Calculated properties

## Ca₄DyO₅ (calcium dysprosium oxide) (R3̄m)
r²SCAN results
remark: 4f moments left out
net magnetization: 0.00 μB/atom

## BiSnTe₃ (bismuth tin telluride) (R3̄), (0001) face
r2SCAN+rVV10 results
IP: 5.17 eV

## HBO2 (P21)
r²SCAN results
calculated density: 2.62 g/cm³
decomposition energy (negative if stable): 42 meV per atom
E_coh: 5.52 eV per atom
experiment: HBO2 (cubic, P-43n): density = 2.486 g/cm³ (298 K)

## Ba3Ta2Nb4Si4O26 (Cm)
r²SCAN results
ΔH_f: -3.15 eV per atom

## Mo5GeB2 (I4/mcm)
phonons alone in r2SCAN, at 300 K results
electron MFP at 300 K from r²SCAN: 2.6 nm

## CuZn2S2I (P3m1)
r²SCAN results
B_0: 64 GPa

## GdAu₃O₆ (gadolinium gold oxide) (C2/c), (001) face
r²SCAN results
IP: 6.60 eV

## K2NaInP2 (Ibam)
r2SCAN+rVV10 results
ΔH_f: -0.59 eV per atom